DFT results

crystal  space group  system  functional  remark  result  lab value
Be<sub>3</sub>BaO<sub>4</sub>  P-62c, no. 190  -  r2SCAN  -  net moment 0.0 μB per atom  -
CaDy4Zn5  P4/mmm  -  r2SCAN  -  density 7.47 g/cm³; energy above competing phases 4 meV/atom; states at Fermi level 0.88 per eV per atom  -
MgCa<sub>3</sub>Se<sub>4</sub>  Pm-3m, no. 221  (100) slab  r²SCAN+rVV10  -  surface energy 0.5 J/m²  -
Hg<sub>3</sub>Nd<sub>4</sub>  R-3, no. 148  -  r2SCAN  4f moments left out  largest atomic moment 0.49 μB; magnetisation 0.11 T; size of the spin polarisation at Fermi level 29 %  -
Mn  Im-3m, no. 229  (321) slab  r2SCAN  -  work function 4.1 eV  Mn (I-43m): work function 3.76 eV (photoelectric)
Pd<sub>2</sub>Ta  Immm, no. 71  -  the bands' velocities (r²SCAN, with PBEsol's spin-orbit correction)  -  plasma energy in r2SCAN, with any correction for spin-orbit coupling 5.44 eV  -
SnPd<sub>2</sub>BaAs  P2<sub>1</sub>/m, no. 11  -  r2SCAN  -  density 8.00 g/cm³; energy above competing phases 41 meV/atom; cohesive energy 4.06 eV/atom; states at Fermi level 0.51 per eV per atom  -
Ba3Ga3TaSi2O14  P321  temperature: 300  Boltzmann equation in the hybrid HSE06  -  mean lattice thermal conductivity at 300 K by the Boltzmann equation in HSE06 2.75 W/(m K); lattice thermal conductivity in its worst direction at 300 K by the Boltzmann equation in HSE06 2.36 W/(m K); ratio of the best direction's lattice thermal conductivity to the worst's at 300 K by the Boltzmann equation in HSE06 1.50; mean width of the phonons, as a share of their frequency, at 300 K by the Boltzmann equation in HSE06 2.47 %; share of the lattice thermal conductivity that is tunnelling between modes at 300 K by the Boltzmann equation in HSE06 13.88 %  -